First-principles data

The (V(O)–La(Zr)) defect complex in monoclinic zirconium dioxide (#14) (charge +2, spin 1/2, on the O site with 3 Zr at a mean 2.09 Å, about C1 symmetry, nucleus: Zr with 7 O at 2.04 to 2.62 Å, 2.62 Å from the atom with the most spin) was studied in DD-PBE0 on HSE06 geometries (remark: the isotropic part is numerically unsure by about 3 MHz; the isotropic part lacks core polarization), where its isotropic ⁹¹Zr HFCC equals 2.35 MHz.